With r2SCAN, we obtain for Si dangling bond with two Si and one O back bonds near the Si(001)/SiO₂ interface (1.2 Å into the Si from interface 1, total charge 0, reaction: Si• + NH3 → Si-NH2 + H) (remark: one path at one site in one model; the released atom ends up bonded, not free; an end point may not be fully relaxed; more than one step, with one saddle converged; not checked against measurements) a ΔE‡ (forward) of 0.36 eV.
With r²SCAN+rVV10, we obtain for a Si dangling bond (backed by three O) near the interface of SiO2 on Si0.75Ge0.25(110) strained to Si (4.3 Å into the amorphous SiO2 from interface 2, total charge 0, reaction: Si• + HF → Si-F + H) (remark: one path at one site in one model; not checked against measurements) a ΔE‡ (forward) of 0.73 eV, a reverse activation energy of 1.69 eV and a reaction energy, ΔE of -0.96 eV.
Calculations on near-interface Si dangling bond (back bonds: 2 N, 1 O) in Si₂N₂O on Si(001) (3.5 Å into the amorphous Si2N2O from interface 1, total charge 0, reaction: Si• + H2O → Si-OH + H) with r²SCAN+rVV10 (remark: one path at one site in one model; the released atom ends up bonded, not free; not checked against measurements) yield a ΔE‡ (forward) of 1.13 eV, a reverse activation energy of 1.23 eV and a reaction energy, ΔE of -0.10 eV.
With HSE06, we obtain for V_O defect in the interface region of a-Al₂O₃ on a-InGaZn₄O₇ (1.0 Å into the amorphous InGaZn4O7 from interface 1, total charge +1, reaction: H in the O vacancy → the vacancy + H on a nearby anion) (remark: one path at one site in one model; not checked against measurements) a ΔE‡ (forward) of 1.77 eV, a reverse activation energy of 1.57 eV and a reaction energy, ΔE of 0.20 eV.
Calculations on Si dangling bond (Ge, O, Si back bonds) near the interface in HfO₂/SiO₂/Si₀.₅Ge₀.₅(001) strained to match Si (0.7 Å into the Si0.5Ge0.5 from interface 1, the upper (001) face of Si0.5Ge0.5 against SiO2, total charge 0, reaction: Si• + H2O → Si-OH + H) with HISS (remark: one path at one site in one model; the molecule starts bonded to another atom; the released atom ends up bonded, not free; not checked against measurements) yield a ΔE‡ (forward) of 2.25 eV.
Calculations on a Si dangling bond (Si₂Ge back-bonds) near the interface of HfO₂/SiO₂ with Si₀.₇₅Ge₀.₂₅(001) strained to the Si lattice (0.4 Å into the Si0.75Ge0.25 from interface 1, the upper (001) face of Si0.75Ge0.25 against SiO2, total charge 0, reaction: among the atoms of Si• + HF, a step that breaks Ge-Si, Hf-F and O-H and forms Si-F and Si-H) with HISS (remark: one path at one site in one model; a more direct path may be much lower; not checked against measurements) yield a ΔE‡ (forward) of 3.24 eV and a reverse activation energy of 2.24 eV.
Calculations on a Si dangling bond (backed by two O and one Ge) near the interface of SiO2 on Ge(001) (1.1 Å into the amorphous SiO2 from interface 2, total charge 0, reaction: Si• + HF → Si-F + H) with RPBE (remark: one path at one site in one model; the released atom ends up bonded, not free; not checked against measurements) yield a ΔE‡ (forward) of 0.04 eV.
Calculations on regular O atom near the a-Al₂O₃/a-In₃GaZn₂O₈ interface (2.3 Å into the amorphous In3GaZn2O8 from interface 1, total charge +1, reaction: O-H → H on another O, sought towards the channel's middle) with HSE06 (remark: one path at one site in one model; an end point may not be fully relaxed; the reactants have a lower arrangement; not checked against measurements) yield a ΔE‡ (forward) of 0.12 eV and a reaction energy, ΔE of -0.81 eV.
With RPBE, we obtain for an Si2N• center near the Si₃N₄/Si(001) interface (0.1 Å into the amorphous Si3N4 from interface 1, total charge 0, reaction: N-H → bare N + H in a nearby bond) (remark: one path at one site in one model; not checked against measurements) a ΔE‡ (forward) of 2.23 eV, a reverse activation energy of 0.55 eV and a reaction energy, ΔE of 1.68 eV.
With HSE06, we obtain for a threefold-coordinated Si atom with one dangling bond and three Si neighbours, near the interface between HfO₂ and Si(001) (0.7 Å into the Si from interface 2, the lower (001) face of Si against HfO2, total charge +1, reaction: Si-H → bare Si + H in a nearby bond) (remark: one path at one site in one model; a carrier stays in the bands, so the reacting atoms have another charge; this method missed its lab check) a ΔE‡ (forward) of 1.93 eV.
With r2SCAN, we obtain for regular Si–Si bond near the Si(001)/Si₄O₅N₂ interface (0.1 Å into the amorphous Si4O5N2 from interface 2, total charge +1, reaction: Si-H-Si → Si-Si + H on a nearby anion) (remark: one path at one site in one model; an end point may not be fully relaxed; more than one step, with one saddle converged; the path dips below its start; not checked against measurements) a ΔE‡ (forward) of 1.01 eV.
With HSE06, we obtain for a regular Ga-O bond near the interface of amorphous SiO2 on β-Ga2O3(-201) (0.0 Å into the β-Ga2O3 from interface 1, total charge 0, reaction: Ga-O + H2 → Ga-H + H-O) (remark: one path at one site in one model; the bonds that change differ from those named; not checked against measurements) a ΔE‡ (forward) of 0.04 eV, a reverse activation energy of 1.05 eV and a reaction energy, ΔE of -1.00 eV.
Calculations on regular O atom near the a-HfO₂/a-InGa₃Zn₂O₈ interface (0.9 Å into the amorphous HfO2 from interface 2, total charge +1, reaction: O-H → H on another O, sought towards the channel's middle) with HISS (remark: one path at one site in one model; the reactants have a lower arrangement; not checked against measurements) yield a ΔE‡ (forward) of 0.62 eV and a reaction energy, ΔE of -0.17 eV.
With HSE06, we obtain for an O vacancy near the interface of amorphous Al2O3 on amorphous InGaZnO4 (0.2 Å into the amorphous InGaZnO4 from interface 1, total charge +2, reaction: H in the O vacancy + H on a nearby anion → the vacancy + H2) (remark: one path at one site in one model; not checked against measurements) a ΔE‡ (forward) of 1.58 eV, a reverse activation energy of 0.73 eV and a reaction energy, ΔE of 0.85 eV.
With HSE06, we obtain for a regular Al-O bond near the interface of Al2O3 on Al0.25Ga0.75N(0001) (1.6 Å into the amorphous Al2O3 from interface 1, the Ga face, (0001), of Al0.25Ga0.75N against Al2O3, total charge 0, reaction: among the atoms of Al-O + HF, a step that breaks O-Al, Al-F, O-H and Al-F and forms O-H, O-Al, Al-F and Al-F) (remark: one path at one site in one model; a more direct path may be much lower; not checked against measurements) a ΔE‡ (forward) of 2.43 eV and a reverse activation energy of 0.35 eV.
With HSE06, we obtain for a missing O atom near the interface of Al₂O₃ on In₀.₅Ga₀.₅As(001) terminated by cations (0.1 Å into the In0.5Ga0.5As from interface 1, the upper cation-terminated (001) face of In0.5Ga0.5As against Al2O3, total charge 0, reaction: the O vacancy + H2 → 2 H on its cations) (remark: one path at one site in one model; an end point may not be fully relaxed; not checked against measurements) a ΔE‡ (forward) of 2.02 eV, a reverse activation energy of 0.84 eV and a reaction energy, ΔE of 1.19 eV.
Calculations on V_O defect in the interface region of a-HfO₂ on a-SiO₂ (1.2 Å into the amorphous HfO2 from interface 1, total charge +1, reaction: H in the O vacancy → the vacancy + H on a nearby anion) with HISS (remark: one path at one site in one model; not checked against measurements) yield a ΔE‡ (forward) of 3.18 eV.
With HSE06, we obtain for a Si DB backed by three N atoms near the interface of Si₃N₄ with the polar faces of Al₀.₂₅Ga₀.₇₅N (1.0 Å into the amorphous Si3N4 from interface 2, the N face, (000-1), of Al0.25Ga0.75N against Si3N4, total charge 0, reaction: among the atoms of Si• + HCl, a step that breaks N-Si and Si-H and forms N-H and Si-Cl) (remark: one path at one site in one model; a more direct path may be much lower; the dangling bond's spin starts on another atom; not checked against measurements) a ΔE‡ (forward) of 1.10 eV.
Calculations on a Si dangling bond (backed by three C) near the interface of nitrided SiO2 on the polar faces of 4H-SiC (0.7 Å into the 4H-SiC from interface 1, the Si face, (0001), of 4H-SiC against nitrided SiO2, total charge 0, reaction: Si• + HF → Si-F + H) with r²SCAN+rVV10 (remark: one path at one site in one model; the reactants have a lower arrangement; not checked against measurements) yield a ΔE‡ (forward) of 0.94 eV.
Calculations on a •N=Si2 center near the Si₃N₄ interface with polar GaN surfaces (3.3 Å into the amorphous Si3N4 from interface 2, the N face, (000-1), of GaN against Si3N4, total charge 0, reaction: N• + H2 → N-H + H) with LC-ωPBE (remark: one path at one site in one model; the released atom ends up bonded, not free; more than one step, with one saddle converged; not checked against measurements) yield a ΔE‡ (forward) of 0.58 eV.
With HSE06, we obtain for V_O defect in the interface region of a-SiO₂ on a-InGaZnO₄ (1.3 Å into the amorphous SiO2 from interface 2, total charge +1, reaction: among the atoms of Si-H-Si, a step that breaks In-O, Zn-O, Zn-O, O-Si and Si-H and forms In-O, Zn-O, Si-Si and O-H) (remark: one path at one site in one model; a more direct path may be much lower; an end point may not be fully relaxed; more than one step, with one saddle converged; not checked against measurements) a ΔE‡ (forward) of 3.29 eV.
With r2SCAN, we obtain for an O vacancy near the a-Al₂O₃/c-In₂O₃(001) (bixbyite) interface (1.9 Å into the amorphous Al2O3 from interface 1, total charge +2, reaction: H in the O vacancy + H on a nearby anion → the vacancy + H2) (remark: one path at one site in one model; not checked against measurements) a ΔE‡ (forward) of 1.45 eV, a reverse activation energy of 0.62 eV and a reaction energy, ΔE of 0.84 eV.
With HISS, we obtain for regular Hf-O bonding site near the all-amorphous interface of HfO₂ on InGaZn₄O₇ (0.9 Å into the amorphous HfO2 from interface 1, total charge 0, reaction: Hf-O + H2 → Hf-H + H-O) (remark: one path at one site in one model; the reactants have a lower arrangement; not checked against measurements) a ΔE‡ (forward) of 0.25 eV and a reaction energy, ΔE of -0.77 eV.
With r²SCAN+rVV10, we obtain for near-interface V_O in a Hf₀.₅Zr₀.₅O₂/SiO₂/Si(001) heterostructure (0.1 Å into the amorphous SiO2 from interface 2, the first interface of SiO2 with Hf0.5Zr0.5O2, total charge 0, reaction: the O vacancy + H2 → 2 H on its cations) (remark: one path at one site in one model; not checked against measurements) a ΔE‡ (forward) of 0.32 eV, a reverse activation energy of 2.47 eV and a reaction energy, ΔE of -2.14 eV.
With HISS, we obtain for an N dangling bond (backed by three Ga) near the interface of Al2O3 on GaN(0001) (1.1 Å into the GaN from interface 2, the N face, (000-1), of GaN against Al2O3, total charge 0, reaction: N-H → bare N + H on a nearby anion) (remark: one path at one site in one model; not checked against measurements) a ΔE‡ (forward) of 2.35 eV, a reverse activation energy of 0.09 eV and a reaction energy, ΔE of 2.26 eV.
With RPBE, we obtain for an O dangling bond (backed by one Ge) near the interface of GeO2 on Ge(001) (5.0 Å into the amorphous GeO2 from interface 2, total charge 0, reaction: O-H → bare O + H on a nearby anion) (remark: one path at one site in one model; not checked against measurements) a ΔE‡ (forward) of 1.74 eV, a reverse activation energy of 0.28 eV and a reaction energy, ΔE of 1.46 eV.
Calculations on near-interface V_O in a HfO₂/SiO₂/Si(110) heterostructure (0.5 Å into the amorphous SiO2 from interface 1, the upper (110) face of Si against SiO2, total charge 0, reaction: Si-Si + H2 → Si-H + H-Si) with HSE06 (remark: one path at one site in one model; not checked against measurements) yield a ΔE‡ (forward) of 1.27 eV, a reverse activation energy of 1.97 eV and a reaction energy, ΔE of -0.70 eV.
With HSE06, we obtain for a regular O atom near the interface of amorphous HfO2 on amorphous In2O3 (0.3 Å into the amorphous In2O3 from interface 2, total charge +1, reaction: O-H → H on another O, sought towards the channel's middle) (remark: one path at one site in one model; not checked against measurements) a ΔE‡ (forward) of 0.41 eV, a reverse activation energy of 0.60 eV and a reaction energy, ΔE of -0.20 eV.
Calculations on an O vacancy near the interface of amorphous Al2O3 on β-Ga2O3(-201) (1.1 Å into the β-Ga2O3 from interface 1, total charge +2, reaction: H in the O vacancy + H on a nearby anion → the vacancy + H2) with HSE06 (remark: one path at one site in one model; the reactants have a lower arrangement; not checked against measurements) yield a ΔE‡ (forward) of 0.49 eV and a reaction energy, ΔE of 0.27 eV.
Calculations on regular O atom near the a-HfO₂/a-In₃GaZn₂O₈ interface (2.1 Å into the amorphous HfO2 from interface 2, total charge +1, reaction: O-H → H on another O, sought towards the channel's middle) with HISS (remark: one path at one site in one model; the start is hardly a minimum; not checked against measurements) yield a ΔE‡ (forward) of 0.03 eV and a reaction energy, ΔE of -0.52 eV.
Calculations on a vacant O site near the amorphous HfO₂/monolayer WS₂ interface (2.1 Å into the amorphous HfO2 from interface 1, total charge +1, reaction: H in the O vacancy → the vacancy + H on a nearby anion) with HISS (remark: one path at one site in one model; not checked against measurements) yield a ΔE‡ (forward) of 2.75 eV.
Calculations on an N vacancy near the h-BN/monolayer MoS₂ interface (1.8 Å into the h-BN from interface 1, total charge +2, reaction: H in the N vacancy → the vacancy + H on a nearby anion) with HISS (remark: one path at one site in one model; more than one step, with one saddle converged; not checked against measurements) yield a ΔE‡ (forward) of 1.73 eV and a reverse activation energy of 0.89 eV.